{"compound": "orthorhombic PtMo", "space_group": "Amm2, No. 38", "method": "DFT (r2SCAN)", "imaginary part of the dielectric constant due to interband transitions at 3 eV": 31, "imaginary part of the dielectric constant due to interband transitions at 5 eV": 11}
{"compound": "Sr(OH)2", "space_group": "Pnma", "method": "DFT (r2SCAN)", "modulus of elasticity in shear [GPa]": 23.7, "elastic modulus (E) [GPa]": 60.2, "Poisson's ratio": 0.27, "calculated density [g/cc]": 3.47, "bulk modulus [GPa]": 43.1, "universal anisotropy": 0.54}
{"compound": "monoclinic U2LaK3Se6", "space_group": "C2/m, No. 12", "method": "r²SCAN+rVV10", "potassium 3p occupation number per atom": 6.0, "occupied K 3p band centre relative to the VBM [eV]": -14.87, "lanthanum 5d occupation number per atom": 1.8, "lanthanum 4f occupation number per atom": 0.2, "occupied La 4f band centre relative to the VBM [eV]": -2.63, "uranium 6d occupation number per atom": 1.9}
{"compound": "CuAsO2", "space_group": "C2", "method": "DFT (r2SCAN)", "first-neighbor distance r(As–O) [angstrom]": 1.71, "first-neighbor distance r(Cu–O) [angstrom]": 2.01}
{"compound": "HgCdCl4", "space_group": "C2/m", "method": "r²SCAN+rVV10", "electron band mass [m0]": 0.44}
{"compound": "triclinic Ag2AsCl5", "space_group": "P1, No. 1", "method": "hybrid DFT (HSE06)", "calculated min. direct gap [eV]": 3.08, "calculated band gap including spin-orbit coupling [eV]": 2.96}
{"compound": "tetragonal Sn2Ir2Ba", "space_group": "I4/mmm, No. 139", "method": "hybrid DFT (HSE06)", "calculated bandgap energy [eV]": 0.00}
{"compound": "monoclinic PuInTlCl6", "space_group": "Pc, No. 7", "method": "r²SCAN+U", "mean Bader atomic volume of thallium [Å³]": 32.0, "mean Bader atomic volume of indium [Å³]": 31.3, "mean Bader atomic volume of plutonium [Å³]": 18.1, "mean Bader atomic volume of chlorine [Å³]": 31.1}
{"compound": "CsRbHfF6", "space_group": "P-31c", "method": "DFT (r2SCAN)", "mean Bader effective charge QB of Cs [e]": 0.95, "mean Bader effective charge QB of Rb [e]": 0.93, "mean Bader effective charge QB of Hf [e]": 2.89, "mean Bader effective charge QB of F [e]": -0.79}
{"compound": "C17H16N2", "space_group": "I41", "method": "r²SCAN+rVV10", "calculated bandgap energy [eV]": 3.41}
{"compound": "orthorhombic Cm4Rh3Cu", "space_group": "Pmm2, No. 25", "method": "DFT (r2SCAN)", "average QTAIM atomic volume of Cm [Å³]": 21.3, "mean Bader atomic volume of rhodium [Å³]": 23.3, "mean Bader atomic volume of copper [Å³]": 19.2}
{"compound": "ZrNbC2", "space_group": "R-3m", "method": "DFT (r2SCAN)", "Re εr at 633 nm wavelength": 4.2, "ε″(633 nm)": 6.3}
{"compound": "CsMnThS3", "space_group": "Cmcm", "method": "r²SCAN+rVV10", "calculated band gap in the semiconducting spin channel [eV]": 2.05}
{"compound": "tetragonal Ga4Au3ScLa2", "space_group": "P-4m2, No. 115", "method": "DFT (r2SCAN)", "bulk modulus B [GPa]": 92}
{"compound": "Nb3AuSn", "space_group": "P21/m", "method": "DFT (r2SCAN)", "g(EF) [per eV per atom]": 0.54}
{"compound": "hexagonal AuYGe", "space_group": "P63mc, No. 186", "method": "DFT (r2SCAN)", "N(EF) with SOC [per eV per atom]": 0.10}